We ran HSE06 on NiO2Ra (Cmcm) and found that its calculated band gap is 2.67 eV. When Cu7Ag (Cmmm) is calculated with r²SCAN, the interband ε2 (3 eV) is 6.5 and the interband ε2 (5 eV) is 6.4. When CuGa (C2/m) is calculated with r²SCAN, the mean Bader basin volume (Cu) is 13.2 Å³ and the mean Bader basin volume (Ga) is 14.8 Å³. When Sr2Au2BiP (P-6m2) is calculated with r2SCAN+rVV10, the permittivity at 633 nm (ε1) is 15 and the permittivity at 633 nm (ε2) is 17. We ran r²SCAN on Au7Ga (Fm-3m) and found that its colour CIELAB (L*) is 84, its colour CIELAB (a*) is 3, its colour CIELAB (b*) is 11 and its colour CIELAB (C*) is 12. When Al5Pd6 (Immm) is calculated with r²SCAN, the permittivity at 633 nm (ε1) is -10 and the permittivity at 633 nm (ε2) is 7.8. When InPd4TiZn2 (P4/mmm) is calculated with r²SCAN, the electrons per atom (filled shells, In 5s) is 1.2, the band centre from the Fermi level (filled shells, In 5s) is -6.82 eV, the electrons per atom (filled shells, In 5p) is 2.6 and the band centre from the Fermi level (filled shells, In 5p) is -3.81 eV. When Li4P4SrYb2 (Immm) is calculated with r²SCAN, the net moment is 0.03 μB per atom.